Computed values

Ga(C5HF6O2)(H2O)4²⁺ (aq), octahedral, singlet, ligand bound by 2 carbonyl O; ligand, in any protonation state: hexafluoroacetylacetonate / B3LYP-D4/C-PCM with no outer waters / shortest bond length from Ga to the ligand's carbonyl O: 1.961 Å / longest bond length from Ga to the ligand's carbonyl O: 1.966 Å / d_min(Ga–OH2): 1.991 angstrom / maximum Ga–O(water) bond length: 2.011 angstrom